DFT results

Task: estimate the PBE result for rhombohedral ordered In0.5GaAl0.5O3 [R3] (+1% biaxial strain in the (0001) plane).
Answer: lattice constant a 5.184 angstrom, lattice parameter c 13.72 angstrom, density 5.884 g cm⁻³, mean nearest-neighbour (NN) spacing 1.967 angstrom, d_min(Al–first shell) 1.946 angstrom and first-shell Al bond distance (max.) 1.970 angstrom

Task: estimate the PBEsol result for Cu2ZnSnS4 [I-4] (-1% biaxial strain in the (001) plane).
Answer: lattice constant a 5.329 angstrom, lattice parameter c 10.91 angstrom, density 4.713 g cm⁻³, mean nearest-neighbour (NN) spacing 2.301 angstrom, d_min(Cu–first shell) 2.274 angstrom and first-shell Cu bond distance (max.) 2.276 angstrom
As measured, unstrained Cu2ZnSnS4 (kesterite, I-4) has a = 5.427, c = 10.848 Å (X-ray diffraction) and a density of 4.6 g/cm³ (X-ray density from cell and atomic weights, approximate).

Task: estimate the PBE result for monoclinic Ag7CuNi4Sn4 [Pm] (+1% biaxial strain in the (010) plane).
Answer: lattice constant a 5.868 angstrom, unit-cell parameter b 4.401 angstrom, lattice parameter c 10.72 angstrom, density 9.291 g cm⁻³, mean nearest-neighbour (NN) spacing 2.695 angstrom and d_min(Ag–first shell) 2.703 angstrom

Task: estimate the PBE+U result for hexagonal Ag8CrO6 [P63cm].
Answer: lattice constant a 5.604 angstrom and lattice parameter c 17.07 angstrom